DFT results

zinc-blende GaP (F-43m), Hf migration by the vacancy mechanism, path: the lowest for long-range travel, on Ga's site, paired with a vacancy of Ga, charge -2; r²SCAN (remark: a rival form or path lies close; not checked against measurements); lowest principal value of the migration dipole tensor, P_saddle − ⟨P_ground⟩ with the ground state averaged over its orientations (positive when it dilates the lattice) -1.6 eV; intermediate principal value of the saddle-point elastic dipole tensor relative to the orientation-averaged ground state (positive = expansive) 3.7 eV; ΔP_max, largest principal elastic dipole of the transition state after subtracting the orientation-averaged ground-state dipole (positive for dilatation of the crystal) 8.2 eV
tantalum (Im-3m), Nb_Ta at a ⟨100⟩-type edge dislocation, slip vector ⟨100⟩ on (011), line sense along ⟨011⟩, one defect per 9.3 Å of dislocation length; GGA-PBEsol; shortest interatomic distance to Nb in the bulk crystal 2.83 Å; Löwdin charge of Nb in the bulk 0.04 e
reaction TaH3(NH3)Cp2* → TaH3Cp2* + NH3* on N-terminated ε-TaN(10-11); optB88-vdW//rev-vdW-DF2 (remark: this method puts whole depositions too far uphill; an adsorbate's ring lies on the surface, and has nearly left its metal); energy of reaction with all species adsorbed separately -1.57 eV
intermediate of the gas-phase ligand exchange Ir(CH2CHCHCH2)Cp + AlCl3 → Ir(CH2CHCHCH2)Cl + AlCpCl2, 2S+1 = 1, both reactant-side and product-side bonds present; ωB97X-D3(BJ); ΔS(298 K, 1 bar) relative to separated reactants -168.0 J/(mol K); total Hirshfeld charge of the reactant 1 fragment 0.23 e
pristine (110) surface of rutile TiO2, ordered monolayer of the carboxylic acid C13H26O2 (R-COOH → RCOO* + H*, R = dodecyl, H* on a surface anion), molecular coverage 2.61 nm⁻², 1 per periodic cell; rev-vdW-DF2 (remark: not checked against measurements; sensitive to the slab's thickness); ΔE_rxn per molecule (vs uncoated surface + gas, negative if favourable) -2.58 eV; area-normalized reaction energy with respect to the uncoated substrate and the vapor (negative values favorable) -6.7 eV/nm²
W (Im-3m), randomly placed Ti atoms on W sites, 12.0 per 100 lattice sites; GGA-PBEsol; shortest Ti–Ti distance 2.73 Å; shortest Ti–W distance 2.70 Å; shortest W–W distance 2.68 Å
bare Rh(111), ordered monolayer of the carboxylic acid C3H6O2 (R-COOH → RCOO* + ½ H2, R = ethyl), 4.6 molecules per nm², 2 per cell; BEEF-vdW on rev-vdW-DF2 geometries (remark: this kind of calculation missed its lab check; such changes were mostly too negative); work function shift relative to the uncoated surface -1.40 eV
the aqueous cleavage of the Si-N bond of Si(NHSiH3)2(NH2)-NHSiH3 (a cluster model of silicon nitride) by OH⁻ with N(CH3)4⁺, 3 further explicit waters, etchant at 1 mol/L, its parts already together, associative path; ωB97M-V/SMD//B3LYP-D4 (remark: this method missed its lab check); relative electronic energy of the product complex (separated reactants set to zero) -103.3 kJ/mol
a-InGaO (In:Ga = 3:1), O atom (bonded to 2 In and 1 Ga; 3.60 Å from the defect) at interstitial H (charge -1; as a hydroxyl; nearest metals Ga at 2.7 Å, Ga at 2.7 Å, In at 2.8 Å, In at 2.8 Å and Ga at 3.2 Å); HSE06 on r2SCAN geometries (remark: such values missed their lab check; a learned potential made the glass; metals trap two of the electrons, and in HSE06 such forms are almost never as stable as charge +1; includes a lasting rearrangement of the glass); ¹⁷O quadrupolar coupling constant C_Q 5.84 MHz
AlN(10-10) with 1 ML OH atop surface Al and 1 ML H atop surface N (one per site), band of the antisymmetric Mo-O stretch of O bonded to Mo (mixed with the bend of NH bonded to three Al; one mode per cell) at the reacting site after the step O-H* + MoO2Cl2 → O-MoO2Cl* + HCl, simulation cell of 0.9 nm²; r2SCAN+rVV10 (remark: the product may have lower forms); average length of the stretching bonds 1.700 Å; Cartesian IFC between the bonded atoms in the bond direction 45.8 eV/Å²; relative contribution of the named vibration to the band 56 %
β-phase Si3N4 (0001) surface with areal densities of 6.0 NH2/nm² and 6.0 NH/nm², gain peak (mostly the scissor of NH2 bonded to Si; the higher in wavenumber of 2 such) in the infrared difference spectrum (after less before, reacting groups only, field normal to the surface, 20 cm-1 line width) of the step N-H* + HfBr4 → N-HfBr3* + HBr, simulation cell of 1.5 nm²; r2SCAN+rVV10 (remark: such values missed their lab check in r2SCAN+rVV10; the product may have lower forms); harmonic frequency 1579 cm⁻¹
pristine Co(0001) surface, reaction Br* + H* → HBr (ligand's removal by adsorbed hydrogen; following HBr → Br* + H*), surface supercell of 0.84 nm²; rev-vdW-DF2//r2SCAN+rVV10 (remark: not checked against measurements); net reaction energy to the desorbed, separated products 2.25 eV; pre-desorption reaction energy (to adsorbed products) 1.95 eV; desorption energy of the volatile product 0.30 eV
non-crystalline In–Ga–Zn oxide with [In]:[Ga]:[Zn] = 2:1:1, In atom (neighbours O at 2.06, 2.08, 2.12, 2.12 and 2.39 Å; nearest metal In at 3.10 Å; 2.15 Å from the defect) at an O vacancy (charge +2; the missing O was bonded to 3 In and 1 Ga; nearest metals In at 2.2 Å, In at 2.3 Å, Ga at 2.4 Å, In at 2.5 Å and In at 3.3 Å); LAK on r2SCAN geometries (remark: such values missed their lab check, which had only other elements; a learned potential made the glass; the sign means little, as η is near 1); ¹¹⁵In quadrupolar coupling constant C_Q 204 MHz; quadrupole asymmetry parameter η 0.97
hydroxylated α-Al2O3(0001), with 15.3 bridging OH per nm², O atom (bonded to C and Al; accepting an H bond from O; one of 3 alike) of intact adsorbed Al(OiPr)3, coverage 0.73 per nm²; HSE06 ΔSCF on r2SCAN+rVV10 geometries (remark: not checked against measurements); core-level O 1s binding-energy shift (relative to O bonded to C and Al in gaseous Al(OiPr)3) -1.39 eV
ScAl (Pm-3m), freestanding 4.06-nm-thick (110)-oriented thin film, thickness of 17 atomic planes; r²SCAN; density of states at the Fermi level 0.405 states/(eV atom)
zinc-blende ZnS (F-43m), vacancy of S next to interstitial H, charge +1, C2v symmetry, local vibrational mode: the highest of 3, an asymmetric Zn-H-Zn stretch; r²SCAN (remark: rough, as the stretch pulls hard on its neighbours); harmonic vibrational frequency 1153 cm⁻¹; harmonic frequency calculated in the 64-atom host supercell with one k-point 1152 cm⁻¹; harmonic vibrational frequency of the deuterated defect (H → D) 818 cm⁻¹
layered hexagonal (held flat) GaN with Be on 12.5% of the cation sites and Si on 12.5% of the cation sites, stress-free, one quasi-random Ga36Be6Si6N48 cell; GGA-PBEsol (remark: not checked against measurements); energy referenced to the wurtzite polymorph 440.8 meV per formula unit
4H-silicon carbide, As-Mg pair (As_Si–Mg_Si), 4H polytype, charge +1, spin 1, on the hexagonal site of Si and the quasi-cubic site of Si, about Cs symmetry, nucleus: Si with 4 C at 1.85 to 1.89 Å, 3.77 Å from the atom with the most spin, mean of 2 alike; HSE (remark: the isotropic part lacks core polarization); ²⁹Si isotropic hyperfine coupling constant 13.8 MHz; b(²⁹Si) (A∥ = a + 2b) -1.08 MHz
conversion of adsorbed CH3N(CH)CH2CH(CH3)O and adsorbed oxygen into adsorbed CH3N(C)CH2CH(CH3)O and adsorbed OH on Ni(111); r2SCAN+rVV10//rev-vdW-DF2 (remark: not checked against measurements); energy of reaction with all species adsorbed separately -0.70 eV
3C-SiC (F-43m) with S on 3.12% of the C sites (1.5×10²¹ cm⁻³), periodic array of neutral dopants, at the undoped r2SCAN lattice, no spin-orbit coupling; TASK on r2SCAN geometries (remark: the same calculation in HSE06 missed its lab check; the Fermi level is uncertain); Fermi level position above the VBM 2.726 eV
HCN(ads) → CH(ads) + N(ads) over N-precovered (12.1 per nm²) Al/Sc-terminated Al3Sc(111), A = 1.16 nm²; rev-vdW-DF2 (remark: the layer has a lower arrangement that the search missed; the surface itself rearranges; the layer rearranges into a lower form than its reference; may include a further rebuilding of the surface); C-N bond length in the transition state (breaking bond) 2.22 Å; imaginary frequency of the transition state (magnitude, rigid slab) 341 cm⁻¹; net charge on the adsorbate at the saddle point (Bader partitioning) -3.25 e; ZPE correction to the forward barrier -0.05 eV
tantalum carbide (Fm-3m), Ar at a vacancy trap on the Ta sublattice; RPBE on rescaled r2SCAN geometries (remark: not checked against measurements; the small cell strains the interstitial, raising its energy); log10 of the vacancy concentration per host atom required to trap 50% of the Ar at 100 °C -80.5; log10 of the vacancy concentration per host atom required to trap 50% of the Ar at 400 °C -44.0; log10 of the vacancy concentration per host atom required to trap 50% of the Ar at 800 °C -27.1
O_i near the a-HfO2/1L-MoS2 interface, layer: amorphous HfO2, distance from interface 2: 3.7 Å, bonded atoms: 1 Hf + 1 O (charge +1), 3 Hf (charge -2); r2SCAN+rVV10 (remark: one site in one model; a metastable level in HSE06; the defect moves or rebonds away from this site; not converged with the cell's size; its depth differs with its charge; the same calculation in HSE06 missed its lab check); CTL (0/-1) referenced to the VBM of single-layer MoS2 1.43 eV
solid Ga(C5H15N2Si)3 (C5H15N2Si has SMILES CN(C)[N-][Si](C)(C)C), hypothetical molecular crystal built by substitution into the In analogue's structure, P-1, 4 f.u. per primitive cell; rev-vdW-DF2; mean distance between bonded gallium and nitrogen atoms 1.894 Å; smallest intermolecular H–H separation 2.08 Å; shortest intermolecular N···H distance 2.71 Å; shortest intermolecular C···H distance 2.87 Å